r²SCAN gives RuCo3NiAg3 in P1 (P1 order with 43% unlike pairs) (remark: doubtful: it relaxed to a cell whose proportions differ from the given one's by over 8%) a magnetic moment of 1.04 μB per atom.
PET-OMat-S (machine-learned potential) gives CuAg$_{3}$Co$_{3}$Ir in P$\bar{4}$m2 a volume of 14.0 Å³ per atom.